Computed values

Within r2SCAN+rVV10, the etch step CHF3(g) → CHF2 (on 3 Re) + F (on 1 Re) (CHF3 breaking its C-F bond) on clean (0001) surface of rhenium (surface area of 1.05 nm² per cell) is found to have a q$_{Bader}$(Re, reacting atom) at the TS of 0.31 e, a q$_{Bader}$(C, reacting atom) at the TS of 1.45 e and a q$_{Bader}$(F, reacting atom) at the TS of -0.66 e.